Formula & Symmetry & Method & Result \\
\hline
SrCa3Ni13 & R3m & r2SCAN & particle elongation (Gibbs–Wulff construction) 1; Wulff shape flatness 1.07; Wulff area fraction of the main facet family 21 %; average surface energy γ_avg of the Wulff particle 1.41 J m-2; energy of formation for a particle 5 nanometres in size 0.130 eV per atom; equilibrium crystal shape (ECS) sphericity Ψ 0.96 \\
Sc5SeS4 & R-3m & r2SCAN+rVV10 & particle elongation (Gibbs–Wulff construction) 1; Wulff shape flatness 1.01; Wulff area fraction of the main facet family 95 %; average surface energy γ_avg of the Wulff particle 0.78 J m-2; energy of formation for a particle 5 nanometres in size -1.958 eV per atom; equilibrium crystal shape (ECS) sphericity Ψ 0.81 \\
KCa6O6(O2) & P-1 & r2SCAN & particle elongation (Gibbs–Wulff construction) 1.01; Wulff shape flatness 4.14; Wulff area fraction of the main facet family 67 %; average surface energy γ_avg of the Wulff particle 0.31 J m-2; energy of formation for a particle 5 nanometres in size -2.670 eV per atom; equilibrium crystal shape (ECS) sphericity Ψ 0.63 \\
CuIrO4 & Cmmm & r2SCAN & particle elongation (Gibbs–Wulff construction) 1.15; Wulff shape flatness 1.66; Wulff area fraction of the main facet family 42 %; average surface energy γ_avg of the Wulff particle 0.95 J m-2; energy of formation for a particle 5 nanometres in size -0.655 eV per atom \\
Sc4TeS2 & Cmcm & r2SCAN & particle elongation (Gibbs–Wulff construction) 1.17; Wulff shape flatness 1.06; Wulff area fraction of the main facet family 57 %; average surface energy γ_avg of the Wulff particle 0.79 J m-2; energy of formation for a particle 5 nanometres in size -1.449 eV per atom; equilibrium crystal shape (ECS) sphericity Ψ 0.88 \\
Ra4TiO6 & C2/m & r2SCAN & particle elongation (Gibbs–Wulff construction) 1.08; Wulff shape flatness 1.63; Wulff area fraction of the main facet family 48 %; average surface energy γ_avg of the Wulff particle 0.47 J m-2; energy of formation for a particle 5 nanometres in size -2.830 eV per atom; equilibrium crystal shape (ECS) sphericity Ψ 0.81 \\
Ta15SnGeC14 & P21/m & r2SCAN & particle elongation (Gibbs–Wulff construction) 1.17; Wulff shape flatness 14.45; Wulff area fraction of the main facet family 89 %; average surface energy γ_avg of the Wulff particle 0.39 J m-2; equilibrium crystal shape (ECS) sphericity Ψ 0.34 \\
BaB4N5H & P21/c & r2SCAN & particle elongation (Gibbs–Wulff construction) 3.42; Wulff shape flatness 1.25; Wulff area fraction of the main facet family 35 %; average surface energy γ_avg of the Wulff particle 0.64 J m-2; energy of formation for a particle 5 nanometres in size -1.113 eV per atom \\